Simulation summary

With scalar-relativistic ωB97M-V, we obtain for the Cr–Te pair (neutral atoms, isolated) (energy: CM frame, scattering: classical, potential: repulsive part, state: lowest found) (remark: not checked against measurements) a momentum-transfer cross section (at 100 eV) of 4.65 Å², a momentum-transfer cross section (at 300 eV) of 2.86 Å², a momentum-transfer cross section (at 1000 eV) of 1.48 Å² and a momentum-transfer cross section (at 3000 eV) of 0.773 Å².